Computed values

Q: What does HSE06 on r²SCAN geometries give for an O atom (bonded to 3 In; 3.52 Å from the defect) at an O vacancy (charge 0; the missing O was bonded to 2 In and 1 Ga; nearest metals In at 1.5 Å, In at 2.0 Å, Ga at 2.1 Å, Ga at 3.2 Å and Zn at 3.4 Å) in amorphous oxide with a metal composition of In:Ga:Zn = 2:1:2 (remark: such values missed their lab check; a learned potential made the glass)?
A: The C_Q(¹⁷O) is 4.62 MHz.

Task: estimate the rev-vdW-DF2 result for the reaction SiF2* → SiF* + F* on Si/Ti-terminated C54-TiSi2(131) (axes a < b < c).
Answer: F-Si bond length in the transition state (breaking bond) 2.11 Å, magnitude of the imaginary vibrational wavenumber at the saddle point, slab kept rigid 158 cm^-1, Q_ads^TS (Bader, net) -0.68 e and ZPE correction to Ea,fwd -0.02 eV